1. otherwise Cl-passivated Si(001)-2×1 surface, reaction GeH3C4H9(g) → GeH2C4H9* + H* (dissociative adsorption) at the two atoms of one dimer (bare Si and bare Si), slab model with a 2.36 nm² lateral cell: r²SCAN+rVV10 d(Ge-Si) of the new bond, product 2.43 angstrom, d(H-Si) of the new bond, product 1.49 angstrom